{"formula": "reaction NH3* + O* → NH2* + OH* on Ir(111) precovered with 6.8 CN per nm²", "case": "1.03 nm² surface supercell", "xc": "rev-vdW-DF2", "remark": "this method missed its lab check on clean surfaces' barriers; the layer rearranges into a higher form than its reference, and a lower one may exist; the search may have missed a lower arrangement of the layer", "E_act vs. separately adsorbed reactants [eV]": 1.41, "reverse reaction barrier with respect to separately adsorbed products [eV]": 0.52, "change in transition-state energy from the clean surface, with both energies relative to the gas [eV]": 0.25}
{"formula": "gaseous InH2(OMe)", "case": "name: dihydrido(methoxo)indium", "xc": "G0W0@ωB97X-D3(BJ)//ωB97X-D3(BJ)", "E_B of occupied level 1 (numbered from the HOMO, degenerate levels grouped) [eV]": 9.9}
{"formula": "second transition state in the aqueous cleavage of the Si-H bond of SiH(SiH3)(OH)-H (a cluster model of silicon) by HF2⁻", "case": "3 further explicit waters, etchant at 1 mol/L, associative path; at this point: Si-H breaks and H transfer", "xc": "ωB97M-V/SMD//B3LYP-D4", "Wiberg bond index of the Si–H bond to the leaving group": 0.39, "charge of the central Si in Knizia's intrinsic atomic orbital scheme [e]": 1.14, "IAO charge q(H) of the leaving atom [e]": -0.32}
{"formula": "P on Si's site with added H near the interface of nitrided SiO2 on the polar faces of 4H-SiC", "case": "3.3 Å from interface 1 into the 4H-SiC, Si-face (0001) 4H-SiC in contact with nitrided SiO2", "xc": "HISS", "remark": "one site in one model; the passivant doesn't stay bonded at the defect; its depth differs with its charge; not checked against measurements", "E_bind relative to an isolated H atom (Fermi energy at the 4H-SiC VBM, positive for exothermic binding) [eV]": 1.80}